Task: estimate the HSE06 on r2SCAN geometries result for an O atom (bonded to 2 In and 1 Ga; 3.33 Å from the defect) at interstitial H (charge -1; as a hydroxyl; nearest metals Ga at 2.6 Å, In at 2.9 Å, In at 3.0 Å, Ga at 3.8 Å and Zn at 3.8 Å) in low-density amorphous structure of InGaZnO$_{4}$ at 4.75 grams per cubic centimetre (remark: such values missed their lab check; a learned potential made the glass; metals trap two of the electrons, and in HSE06 such forms are almost never as stable as charge +1).
Answer: quadrupole coupling C_Q of ¹⁷O 4.02 MHz

Q: What does r2SCAN give for an O atom (bonded to 3 In; 3.02 Å from the defect) at an O vacancy (charge 0; the missing O was bonded to 1 In, 1 Ga and 1 Zn; nearest metals Ga at 1.4 Å, In at 1.8 Å, Zn at 2.0 Å, In at 3.6 Å and In at 3.8 Å) in amorphous mixed oxide of indium, gallium and zinc in the atomic proportions 2:1:1 (remark: such values missed their lab check; a learned potential made the glass)?
A: The quadrupole coupling C_Q of ¹⁷O is 4.98 MHz and the field-gradient asymmetry η is 0.08.

Q: What does HSE06 on r2SCAN geometries give for an O atom (bonded to 2 In and 2 Ga; 2.70 Å from the defect) at interstitial H (charge +1; as a hydroxyl; nearest metals Ga at 2.4 Å, In at 2.5 Å, Ga at 2.6 Å, In at 2.7 Å and Ga at 2.8 Å) in amorphous indium gallium oxide with an atomic In:Ga ratio of 1:2 (remark: such values missed their lab check; a learned potential made the glass)?
A: The quadrupole coupling C_Q of ¹⁷O is -2.73 MHz.

Task: estimate the r2SCAN result for an O atom (neighbours Zn at 1.86 Å (which has 3 O), Zn at 1.93 Å (4 O), Zn at 1.94 Å (4 O); 3.38 Å from the defect) at an O vacancy holding one H (charge -1; as H on metal; the missing O was bonded to 2 In and 1 Zn; nearest metals Ga at 1.1 Å, Zn at 1.8 Å, Zn at 2.0 Å, In at 3.3 Å and Zn at 3.4 Å) in amorphous mixed oxide of indium, gallium and zinc in the atomic proportions 3:1:1 (remark: such values missed their lab check; a learned potential made the glass; it may ionize in a larger cell; metals trap two of the electrons, and in HSE06 such forms are almost never as stable as charge +1).
Answer: quadrupole coupling C_Q of ¹⁷O 3.75 MHz and field-gradient asymmetry η 0.32

Task: estimate the r2SCAN result for an O atom (bonded to 4 In; 3.03 Å from the defect) at an O vacancy (charge 0; the missing O was bonded to 3 In; nearest metals In at 1.5 Å, In at 1.8 Å, In at 3.0 Å, In at 3.6 Å and In at 3.7 Å) in non-crystalline In$_{2}$O$_{3}$ (remark: such values missed their lab check; a learned potential made the glass).
Answer: quadrupole coupling C_Q of ¹⁷O 1.94 MHz and field-gradient asymmetry η 0.59

Task: estimate the LAK on r2SCAN geometries result for an O atom (bonded to 1 In and 2 Ga at 1.84 to 2.03 Å) in amorphous mixed oxide of indium, gallium and zinc in the atomic proportions 2:2:1 (defect-free, quenched sample 1) (remark: such values missed their lab check; a learned potential made the glass).
Answer: quadrupole coupling C_Q of ¹⁷O 4.56 MHz

Task: estimate the LAK on r2SCAN geometries result for an O atom (bonded to 1 In, 2 Ga and 1 Zn; 3.34 Å from the defect) at an O vacancy holding two H (charge +2; as one H on metal and a hydroxyl; the missing O was bonded to 1 Ga and 3 Zn; nearest metals Ga at 1.7 Å, Zn at 2.1 Å, Zn at 2.2 Å, Zn at 2.7 Å and Ga at 3.0 Å) in amorphous mixed oxide of indium, gallium and zinc in the atomic proportions 1:3:2 (remark: such values missed their lab check; a learned potential made the glass; includes a lasting rearrangement of the glass).
Answer: quadrupole coupling C_Q of ¹⁷O 3.47 MHz

Task: estimate the LAK on r2SCAN geometries result for an O atom (neighbours Ga at 1.86 Å (which has 4 O), Ga at 1.86 Å (4 O), Zn at 2.06 Å (4 O); 2.3 Å from the defect) at an O vacancy (charge +2; the missing O was bonded to 1 In, 1 Ga and 1 Zn; nearest metals Ga at 2.3 Å, Zn at 2.4 Å, In at 2.5 Å, Ga at 2.7 Å and Zn at 3.2 Å) in amorphous mixed oxide of indium, gallium and zinc in the atomic proportions 1:3:6 (remark: such values missed their lab check; a learned potential made the glass).
Answer: quadrupole coupling C_Q of ¹⁷O -3.75 MHz and field-gradient asymmetry η 0.64

Q: What does LAK on r2SCAN geometries give for an O atom (bonded to 2 Ga; to 2 Ga and 1 Zn without the defect; 3.57 Å from the defect) at interstitial H (charge -1; as a hydroxyl; nearest metals Ga at 2.3 Å, Zn at 2.5 Å, Zn at 2.8 Å, Zn at 2.9 Å and Zn at 3.0 Å) in amorphous Ga-Zn oxide (Ga:Zn = 1:1) (remark: such values missed their lab check; a learned potential made the glass; metals trap two of the electrons, and in HSE06 such forms are almost never as stable as charge +1; includes a lasting rearrangement of the glass)?
A: The quadrupole coupling C_Q of ¹⁷O is 4.11 MHz.

Q: What does HSE06 on r2SCAN geometries give for an O atom (bonded to 2 In, 1 Ga and 1 Zn; 3.62 Å from the defect) at interstitial H (charge -1; as a hydroxyl; nearest metals Ga at 2.4 Å, Ga at 2.5 Å, In at 2.6 Å, Zn at 3.0 Å and In at 3.1 Å) in amorphous mixed oxide of indium, gallium and zinc in the atomic proportions 5:1:3 (remark: such values missed their lab check; a learned potential made the glass; it may ionize in a larger cell; metals trap two of the electrons, and in HSE06 such forms are almost never as stable as charge +1; includes a lasting rearrangement of the glass)?
A: The quadrupole coupling C_Q of ¹⁷O is 2.52 MHz.

Q: What does r2SCAN give for an O atom (bonded to 2 In and 2 Zn; 2.77 Å from the defect) at an O vacancy holding two H (charge +2; as one H on metal and a hydroxyl; the missing O was bonded to 2 In and 2 Zn; nearest metals Zn at 1.8 Å, Zn at 2.3 Å, In at 2.5 Å, In at 2.6 Å and Zn at 2.8 Å) in amorphous indium zinc oxide with an atomic In:Zn ratio of 1:3 (remark: such values missed their lab check; a learned potential made the glass)?
A: The quadrupole coupling C_Q of ¹⁷O is 4.08 MHz and the field-gradient asymmetry η is 0.36.

Q: What does LAK on r2SCAN geometries give for an O atom (bonded to 1 In and 3 Ga; 2.84 Å from the defect) at an O vacancy (charge 0; the missing O was bonded to 3 Ga; nearest metals Ga at 1.6 Å, Ga at 1.7 Å, Ga at 2.4 Å, Ga at 2.8 Å and Ga at 3.2 Å) in amorphous mixed oxide of indium, gallium and zinc in the atomic proportions 1:4:1 (remark: such values missed their lab check; a learned potential made the glass)?
A: The quadrupole coupling C_Q of ¹⁷O is -1.07 MHz.

Task: estimate the HSE06 on r2SCAN geometries result for an O atom (bonded to 3 Ga; 3.60 Å from the defect) at interstitial H (charge +1; as a hydroxyl; nearest metals Ga at 2.2 Å, Ga at 2.3 Å, Ga at 2.6 Å, Ga at 2.8 Å and Ga at 3.4 Å) in amorphous gallium zinc oxide with an atomic Ga:Zn ratio of 2:1 (remark: such values missed their lab check; a learned potential made the glass).
Answer: quadrupole coupling C_Q of ¹⁷O 4.83 MHz

Task: estimate the HSE06 on r2SCAN geometries result for an O atom (bonded to 3 In and 1 Ga; to 2 In and 1 Ga without the defect; 2.97 Å from the defect) at interstitial H (charge +1; as a hydroxyl; nearest metals Zn at 2.4 Å, In at 2.5 Å, Zn at 2.6 Å, In at 2.7 Å and Ga at 3.0 Å) in amorphous mixed oxide of indium, gallium and zinc in the atomic proportions 4:2:3 (remark: such values missed their lab check; a learned potential made the glass).
Answer: quadrupole coupling C_Q of ¹⁷O -2.09 MHz

Task: estimate the r2SCAN with semicore states result for an O atom (bonded to 3 Ga at 1.85 to 2.03 Å) in non-crystalline Ga$_{2}$O$_{3}$ (defect-free, quenched sample 3) (remark: such values missed their lab check; a learned potential made the glass).
Answer: quadrupole coupling C_Q of ¹⁷O 5.26 MHz

Q: What does LAK on r2SCAN geometries give for an O atom (bonded to 2 In and 2 Zn; 3.36 Å from the defect) at interstitial H (charge +1; as a hydroxyl; nearest metals Zn at 2.4 Å, In at 2.7 Å, In at 2.7 Å, Zn at 2.8 Å and In at 2.9 Å) in amorphous In-Zn oxide (In:Zn = 2:1) (remark: such values missed their lab check; a learned potential made the glass; includes a lasting rearrangement of the glass)?
A: The quadrupole coupling C_Q of ¹⁷O is -3.11 MHz.

Q: What does r2SCAN give for an O atom (bonded to 2 In and 2 Zn at 1.94 to 2.14 Å) in amorphous mixed oxide of indium, gallium and zinc in the atomic proportions 1:1:2 (defect-free, quenched sample 3) (remark: such values missed their lab check; a learned potential made the glass)?
A: The quadrupole coupling C_Q of ¹⁷O is 2.65 MHz and the field-gradient asymmetry η is 0.78.

Task: estimate the HSE06 on r2SCAN geometries result for an O atom (bonded to 2 In and 1 Ga; 3.49 Å from the defect) at interstitial H (charge -1; as a hydroxyl; nearest metals In at 2.6 Å, Ga at 2.6 Å, In at 2.6 Å, Ga at 2.9 Å and Ga at 3.3 Å) in amorphous mixed oxide of indium, gallium and zinc in the atomic proportions 1:2:1 (remark: such values missed their lab check; a learned potential made the glass; metals trap two of the electrons, and in HSE06 such forms are almost never as stable as charge +1; includes a lasting rearrangement of the glass).
Answer: quadrupole coupling C_Q of ¹⁷O 4.80 MHz

Task: estimate the HSE06 on r2SCAN geometries result for an O atom (bonded to 1 In, 1 Ga and 1 Zn; 2.71 Å from the defect) at an O vacancy holding one H (charge -1; as H on metal; the missing O was bonded to 1 In, 1 Ga and 2 Zn; nearest metals Zn at 1.9 Å, Ga at 1.9 Å, Zn at 2.4 Å, In at 3.2 Å and Ga at 3.4 Å) in amorphous mixed oxide of indium, gallium and zinc in the atomic proportions 3:1:2 (remark: such values missed their lab check; a learned potential made the glass; it may ionize in a larger cell; metals trap two of the electrons, and in HSE06 such forms are almost never as stable as charge +1).
Answer: quadrupole coupling C_Q of ¹⁷O 5.77 MHz

Q: What does LAK on r2SCAN geometries give for an O atom (bonded to 3 Ga; 3.98 Å from the defect) at interstitial H (charge -1; as a hydroxyl; nearest metals Ga at 2.4 Å, Ga at 2.7 Å, In at 2.7 Å, Ga at 2.9 Å and Ga at 3.6 Å) in amorphous In-Ga oxide (In:Ga = 1:5) (remark: such values missed their lab check; a learned potential made the glass; metals trap two of the electrons, and in HSE06 such forms are almost never as stable as charge +1; includes a lasting rearrangement of the glass)?
A: The quadrupole coupling C_Q of ¹⁷O is 4.47 MHz.

Q: What does LAK on r2SCAN geometries give for an O atom (bonded to 2 In and 1 Zn; to 3 In and 1 Zn without the defect; 3.39 Å from the defect) at an O vacancy (charge 0; the missing O was bonded to 3 In and 1 Zn; nearest metals Zn at 1.8 Å, In at 2.0 Å, In at 2.5 Å, In at 2.7 Å and Zn at 2.8 Å) in amorphous indium zinc oxide with an atomic In:Zn ratio of 1:1 (remark: such values missed their lab check; a learned potential made the glass)?
A: The quadrupole coupling C_Q of ¹⁷O is 2.97 MHz.

Task: estimate the HSE06 on r2SCAN geometries result for an O atom (bonded to 1 Ga and 2 Zn at 1.82 to 1.92 Å) in amorphous gallium zinc oxide with an atomic Ga:Zn ratio of 1:2 (defect-free, quenched sample 2) (remark: such values missed their lab check; a learned potential made the glass; the sign means little, as η is near 1).
Answer: quadrupole coupling C_Q of ¹⁷O 5.69 MHz